First-principles data

DFT (PBEsol) gives LiPd2Sn in Fm-3m a bulk modulus of 125 GPa.